{"formula": "BaSi", "case": "(100) film, about 8 Å thick, with Y for the outermost Ba", "xc": "DFT-PBE", "D(E) averaged from about 0.2 eV below to about 0.2 eV above E_F [states/eV per atom]": 1.079}
{"formula": "MoCrSi2", "sg": "P21", "case": "(001) surface, 14.1 Å film", "xc": "r²SCAN+rVV10", "D(E) averaged from about 0.2 eV below to about 0.2 eV above E_F [states/eV per atom]": 0.767}